DFT results

Dy2SbO2 (No. 139) | DFT-PBEsol | near-Fermi-level density of states (DOS, window half-width ≈ 0.2 eV) 2.865 states/eV per atom | spin polarization ratio near the Fermi energy -95.38 % | largest single-site spin moment (m_max) 4.762 μB
TiZrTaSe6 (P3m1), +1.5% biaxial strain in the (0001) plane | rVV10 | near-Fermi-level density of states (DOS, window half-width ≈ 0.2 eV) 0.444 states/eV per atom | total energy per atom referenced to zero strain 4.049 meV atom⁻¹ | mean biaxial stress (tension positive) 1.736 GPa
MoZrCN (No. 156) | r²SCAN-L | near-Fermi-level density of states (DOS, window half-width ≈ 0.2 eV) 0.416 states/eV per atom
ZnCu2Ag (P4/mmm) | DFT-PBEsol | near-Fermi-level density of states (DOS, window half-width ≈ 0.2 eV) 0.292 states/eV per atom | average Fermi velocity 10.12 10⁵ m/s | Voigt–Reuss–Hill shear modulus 42.84 GPa | Young's modulus (Voigt–Reuss–Hill average) 116.5 GPa | elastic constant C11 168.7 GPa | elastic constant C12 116.9 GPa
Ni3PdCo2 (No. 10) | DFT (LDA) | near-Fermi-level density of states (DOS, window half-width ≈ 0.2 eV) 1.166 states/eV per atom | spin polarization ratio near the Fermi energy -71.18 % | largest single-site spin moment (m_max) 1.715 μB
Zn4CoNb5 (No. 123), at the lattice parameters of Hf5CoZn4 | r²SCAN+rVV10 | near-Fermi-level density of states (DOS, window half-width ≈ 0.2 eV) 0.809 states/eV per atom | spin polarization ratio near the Fermi energy 3.65 % | largest single-site spin moment (m_max) 1.876 μB
In5Ti3 (No. 47) | LDA+SOC | near-Fermi-level density of states (DOS, window half-width ≈ 0.2 eV) 0.628 states/eV per atom
Ga2B3N4As (No. 44), at the lattice parameters of Al2B3N4As | r²SCAN+D3(BJ) | near-Fermi-level density of states (DOS, window half-width ≈ 0.2 eV) 0.120 states/eV per atom